Simulation summary

Ca4MgS5 in I4/m was studied in r2SCAN meta-GGA, where its net magnetic moment μ equals 0.00 Bohr magnetons per atom.
Within r2SCAN meta-GGA, Nb6InSn in Pm-3 (remark: the magnetic order is undecided) is found to have a net magnetic moment μ of 0.14 Bohr magnetons per atom.
YScZr2N4 in R-3m was studied in r2SCAN meta-GGA, where its net magnetic moment μ equals 0.00 Bohr magnetons per atom.
Tl2AlTa2VO10 in Pna21 was studied in r2SCAN meta-GGA, where its net magnetic moment μ equals 0.00 Bohr magnetons per atom.
Within r2SCAN meta-GGA, LaCuTe2 in I-42d is found to have a net magnetic moment μ of 0.00 Bohr magnetons per atom.
Na4SnGeBr2Cl6 in P1 was studied in r²SCAN+rVV10, where its net magnetic moment μ equals 0.00 Bohr magnetons per atom.
LaAl3SiC4 in Cm was studied in HSEsol, where its net magnetic moment μ equals 0.00 Bohr magnetons per atom.
Ag2CuVO4 in I-4 was studied in r²SCAN+rVV10, where its net magnetic moment μ equals 0.00 Bohr magnetons per atom.
ZnGaGeN3 in Pna2_1 was studied in HSE06 hybrid DFT, where its net magnetic moment μ equals 0.00 Bohr magnetons per atom.
Within r2SCAN meta-GGA, CsSbP2O7 in C2 is found to have a net magnetic moment μ of 0.00 Bohr magnetons per atom.
Within r²SCAN+rVV10, Be2GeTe3 in R3m is found to have a net magnetic moment μ of 0.00 Bohr magnetons per atom.
HgZnS2 in I-42d was studied in r2SCAN meta-GGA, where its net magnetic moment μ equals 0.00 Bohr magnetons per atom.
Sr4MgPd in F-43m was studied in r2SCAN meta-GGA (remark: the magnetic order is undecided), where its net magnetic moment μ equals 0.09 Bohr magnetons per atom.
Li3Pt4Ge in I4/mmm was studied in r2SCAN meta-GGA, where its net magnetic moment μ equals 0.00 Bohr magnetons per atom.
Within HSEsol, CsSn3SiB7N7F11 in P1 is found to have a net magnetic moment μ of 0.00 Bohr magnetons per atom.
Cu2HgSnSe4 in P-42m was studied in r²SCAN+rVV10, where its net magnetic moment μ equals 0.00 Bohr magnetons per atom.
Ti4Be2ZnB4 in Cmmm was studied in GGA-PBEsol, where its net magnetic moment μ equals 0.00 Bohr magnetons per atom.
Ca2HfSnN4 in R-3m was studied in r²SCAN+rVV10, where its net magnetic moment μ equals 0.00 Bohr magnetons per atom.
Y4CoSc3W4O24 in P1 was studied in r²SCAN+rVV10, where its net magnetic moment μ equals 0.00 Bohr magnetons per atom.
Fe3Co2Ir3 in P4/mmm was studied in r2SCAN meta-GGA, where its net magnetic moment μ equals 1.64 Bohr magnetons per atom.
SrLaBi2S4F2 in P4mm was studied in r2SCAN meta-GGA, where its net magnetic moment μ equals 0.00 Bohr magnetons per atom.
Within GGA-PBEsol, CoAl4Ge in I4/mcm is found to have a net magnetic moment μ of 0.00 Bohr magnetons per atom.
Rb4Cu2HgO4 in Pmna was studied in r²SCAN+U, where its net magnetic moment μ equals 0.00 Bohr magnetons per atom.
MgBe2Cl6 in Pbcn was studied in HSE06 hybrid DFT, where its net magnetic moment μ equals 0.00 Bohr magnetons per atom.